crystal & space group & case & method & remark & result \\
\hline
gas-phase formation of TaH₂Cl₃ and SiH₃Cl from TaHCl₄ and SiH₄ via ligand exchange & - & - & PBE0-D3(BJ)//ωB97X-D3(BJ) & not checked against measurements & reaction enthalpy at 298 K 59.9 kJ/mol \\
homogeneous gas reaction in which Ru(CO)₃ oxidatively adds SiHCl₃ to afford RuH(SiCl₃)(CO)₃ & - & - & ωB97X-D3(BJ) & - & Si-H distance (broken bond, in the product) 2.78 Å; Si-H Mayer bond order (broken bond, in the product) 0.00; Ru-Si distance (new bond in the product) 2.26 Å; Ru-Si Mayer bond order (new bond in the product) 1.06; Ru-H distance (new bond in the product) 1.63 Å; Ru-H Mayer bond order (new bond in the product) 0.82 \\
Si(111) with a full monolayer of F, one bound to each top Si atom & - & surface F atom (bonded to Al of the adsorbate; level with the adsorbate-free surface's top heavy atom) beside reacted AlMe2Cl (turned into C2H6AlClF (with F from the slab, on Si)), 0.87 nm⁻² coverage & r2SCAN on r2SCAN+rVV10 geometries & an idealized termination; other products may be lower & Bader charge of F (ground state) -0.88 e; Bader charge of F (with the core hole, counting its charge) -0.07 e \\
α-cristobalite SiO₂(101) with a single-silanol surface concentration of 4.9 × 10¹⁴ cm⁻² & - & reaction O-SiMeCl2* + NH3 → O-SiMeCl(NH2)* + HCl (co-reactant's ligand exchange; following O-H* + SiMeCl3 → O-SiMeCl2* + HCl; the grafted Si is bonded to one O of the surface), 1.63 nm² supercell & r2SCAN+rVV10 & not checked against measurements & adsorption energy before reaction (negative if bound) -0.74 eV; reaction energy (from the separated reactants to the separated products) 0.15 eV; reaction energy (from the separated reactants to the separated products, at the best site found) 0.09 eV; reaction energy (from the separated reactants to the adsorbed products, before desorption) -0.31 eV; desorption energy of the gaseous product 0.46 eV \\
an extra Pb atom in hydrogenated amorphous silicon nitride (SiN:H) with 20% H & - & charge +1, mean over cells' lowest sites & r2SCAN & this method missed its lab check; the glass is a bond-switching model; the guest binds to a flaw of the glass in some cells & distance from Pb to its nearest atom 2.56 Å \\
zirconium silicate & I4₁/amd, no. 141 & F_{O} defect, charge 0, spin 1/2, about Cs symmetry, nucleus: Si with 4 O at 1.63 to 1.64 Å, 3.65 Å from the atom with the most spin & DD-PBE0 on HSE06 geometries & this charge is never the stable one; the isotropic part lacks core polarization & isotropic ²⁹Si hyperfine coupling a -13.5 MHz; axial ²⁹Si hyperfine coupling b (A∥ = a + 2b) -0.54 MHz \\
gaseous FeCpH & - & name: (cyclopentadienyl)hydridoiron & binary-encounter-Bethe (BEB) theory on G0W0 levels//ωB97X-D3(BJ) & not checked against measurements & total electron-impact ionization cross section at 70 eV 15.6 Å²; total electron-impact ionization cross section at 100 eV 15.4 Å²; total electron-impact ionization cross section at 200 eV 12.6 Å²; total electron-impact ionization cross section at 500 eV 7.72 Å²; total electron-impact ionization cross section at 1000 eV 4.78 Å² \\
alpha-alumina & R3̄c, no. 167 & (Hf_{Al} + La_{Al}) complex, charge 0, spin 1/2, about C3 symmetry, nucleus: La with 9 O at 2.16 to 2.98 Å, part of the defect, 3.0 Å from the atom with the most spin & r2SCAN on HSE06 geometries & hardly checked against measurements for such a metal; the isotropic part lacks core polarization & isotropic ¹³⁹La hyperfine coupling a 44.4 MHz; axial ¹³⁹La hyperfine coupling b (A∥ = a + 2b) 5.87 MHz \\